First-principles data

[PBE0-D3(BJ)] gas-phase reaction Hf(OMe)4 → Hf(OMe)3 + OMe: Hf-L bond length in the reactant (L = leaving ligand, bound through O) = 1.916 Å, total Wiberg-Mayer bond order to the leaving ligand = 0.96, relaxed force constant of the bond that breaks = 406 N/m, net Bader charge on the leaving group in the reactant = -0.67 e, De to unrelaxed fragments = 504 kJ/mol
[HSE06] diamond cubic elemental silicon (Fd-3m, No. 227), V_Si-V_Si complex, charge -1, spin 1/2, about Cs symmetry, nucleus: Si with 4 Si at 2.35 to 2.37 Å, 8.86 Å from the atom with the most spin, mean of 2 alike (remark: the ground state is unsure; may not be the lowest state of this charge; may be spin-contaminated; not the lowest state that a search found): N↑ − N↓ in the atom's Voronoi cell = -0.031 electrons, local s-channel spin population (PAW-sphere projection) = -0.003 electrons, p-orbital spin population in the atom's PAW sphere = -0.011 electrons, Nd↑ − Nd↓ in the atom's PAW sphere = -0.001 electrons
[PW6B95-D3(BJ)//ωB97X-D3(BJ)] gas-phase reaction Hf(CH3)2Cp2 + SiH3NHSiH3 → Hf(N(SiH3)2)(CH3)2Cp + CpH, second reactant: a molecular model of an imide bridge; surface modeled: silicon nitride (remark: not checked against measurements): enthalpy of reaction at 298 K = 70.1 kJ/mol
[PBEsol + Boltzmann transport with a constant mean free path] LaMg2Cu9 (P6_3/mmc, No. 194), relaxed using the r2SCAN functional (remark: the same calculation in r2SCAN missed its lab check): apparent carrier conc. n_Hall at 295 K (from magnitude of avg. RH) = 3.16 ×10²² cm⁻³, μH(295 K) per nm of mean free path = 1.21 cm2/V·s
[transition-state theory on rev-vdW-DF2//r2SCAN+rVV10] amorphous Si3N4 with 4.3×10¹⁴ cm⁻² NH2 and 4.3×10¹⁴ cm⁻² NH, reaction [C2H3O2]* + Ru(EtCp)2 → EtCp* + [C2H3O2]Ru(EtCp) (Ru(EtCp)2 = bis(ethylcyclopentadienyl)ruthenium) at a full inhibitor layer of acetic acid (bound by AcOH + NH2* → C2H3O2* + NH3; 4.3 per nm²), less one molecule per cell,, cell footprint 1.16 nm², gas pressure set to 10 Pa (remark: not checked against measurements; from a constrained structure, not a true saddle; its edge-sharing tetrahedra may be unusually reactive; one patch of a glass that a learned potential made; the slab has a lower form; with estimated vibrations): log10 of the rate constant from the adsorbed state in s⁻¹ at 250 °C = -35.7
[r2SCAN+rVV10] pristine Mo(110), inhibitor layer of octylphosphonic acid (bound by OctPO3H2 → PC8H18O3* + ½ H2), 1.54 nm² supercell, coverage of 0.7 molecules/nm²: E_vac − EF = 3.86 eV
[harmonic transition-state theory on rev-vdW-DF2] elementary step Al(CH2CHCH2)Cl2* → Al(CH2CHCH2)Cl* + Cl* at the Al/Ir-terminated (110) surface of IrAl (remark: this method missed its lab check on barriers): base-10 logarithm of the forward reaction rate constant in s⁻¹ at 200 °C = 10.3, base-10 logarithm of the forward reaction rate constant in s⁻¹ at 300 °C = 10.8, base-10 logarithm of the forward reaction rate constant in s⁻¹ at 400 °C = 11.1, log10 kb (s⁻¹ per site, unit coverages) at 300 °C = 10.8, common logarithm of the reaction probability per molecule striking the surface from the gas at 300 °C = 0.0
[RPBE on rescaled PBEsol geometries] Pt (platinum) (Fm-3m, No. 225), free-standing (111) slab, 0.23 nm thick,, 1-atomic-layer slab, [1-21] transport direction, 300 K (remark: not checked against measurements): width-normalized ballistic conductance at ΔEF = -0.2 eV = 10.1 G₀/nm, width-normalized ballistic conductance at ΔEF = -0.1 eV = 8.16 G₀/nm, width-normalized ballistic conductance at ΔEF = +0.1 eV = 6.65 G₀/nm, width-normalized ballistic conductance at ΔEF = +0.2 eV = 6.10 G₀/nm